DFT results

surface reaction H2O_ads → OH_ads + H_ads on Mo(321) with 7.2 × 10¹⁴ cm⁻² of preadsorbed Br, 1.11 nm² cell
functional: rev-vdW-DF2
O-H distance in the transition state (breaking bond): 1.29 Å
magnitude of the transition state's imaginary frequency (rigid slab): 1371 cm-1
net Bader charge on the adsorbate in the transition state: -0.42 e
zero-point correction to the forward barrier: -0.19 eV

the reaction CHOH* → HCO* + H* on Si/Ti-terminated C54-TiSi2(131) (axes a < b < c)
functional: rev-vdW-DF2
O-H distance in the transition state (breaking bond): 1.30 Å
magnitude of the transition state's imaginary frequency (rigid slab): 1331 cm-1
net Bader charge on the adsorbate in the transition state: -1.40 e
zero-point correction to the forward barrier: -0.16 eV

dissociation of adsorbed CH3OH into CH3O* and H* on Al-terminated Ni2Al3(10-11)
functional: rev-vdW-DF2
O-H distance in the transition state (breaking bond): 1.28 Å
magnitude of the transition state's imaginary frequency (rigid slab): 1325 cm-1
net Bader charge on the adsorbate in the transition state: -0.78 e
zero-point correction to the forward barrier: -0.18 eV

OH* → H* + O* bond scission on Si-terminated Mo3Si (110) pre-covered with 17.7 O nm⁻², 1.35 nm² cell
functional: rev-vdW-DF2
remark: the layer has a lower arrangement that the search missed; the barrier may be too high, as the path starts above the reactants' lowest state; the surface itself rearranges; counts from the reactant's rearranged layer; the top may be too high, as its layer is in a higher form than the reactant's; may include a further rebuilding of the surface
O-H distance in the transition state (breaking bond): 1.26 Å
magnitude of the transition state's imaginary frequency (rigid slab): 1187 cm-1
net Bader charge on the adsorbate in the transition state: -1.17 e
zero-point correction to the forward barrier: -0.15 eV